CaPdNiP2, thin film exposing the (100) face, around 8 Å in thickness by vdW-DF2 => theoretical band gap 0.00 eV
Ba2CuAg3O4 (C2/m, no. 12) by r2SCAN => onset of strong absorption (10 per μm) 2.743 eV, reflectance at 589 nm 20.54 %, refractive index at 589 nm 2.658, extinction coefficient at 589 nm 0.010, refractive index at 193 nm 1.695, extinction coefficient at 193 nm 1.174
LaAuIn5 (P4/mmm, no. 123), Cd at the In position (12-fold site), 1/20 substitution by PBEsol => density of states within about 0.4 eV of the Fermi level 0.430 states/eV per atom
MgPd5Ag4 (P4/mmm), (110) surface, 4.5 Å film by HISS => theoretical band gap 0.00 eV